[r2SCAN+U+rVV10] As2Cu2O10Zn3 (space group P-1): formation energy = -1.38 eV per atom
[r2SCAN+U] copper metavanadate (space group P-1): volume = 12.3 Å³ per atom
[r²SCAN] GaOY3 (space group Cmcm): magnetic moment = 0.00 μB per atom
[r2SCAN+rVV10] GeI3(211) surface (space group Pnma): surface energy = 0.13 J/m²
[r²SCAN] Mn4Al5 (space group C2/m), (11-3) surface: work function = 4.49 eV
[OFR2] CrFe3 (space group Pm-3m): density = 8.47 g/cm³, states at Fermi level = 0.91 per eV per atom
[r²SCAN] Sc2CdH2 (space group I4/mmm): formation energy = -0.61 eV per atom
[r²SCAN] MnPd6Zn5(131) surface (space group Cmmm): surface energy = 1.59 J/m²
[r²SCAN] AgTe5 (space group Cmcm): computed band gap = 0.00 eV
[r2SCAN+rVV10] ClK3Te (space group Pnma): bulk modulus = 15 GPa
[HSE] AsBBa3O3 (space group P6_3/mmc): computed least direct gap = 2.47 eV
[HSE] Bi2WO6 (space group C2/m): computed band gap = 3.20 eV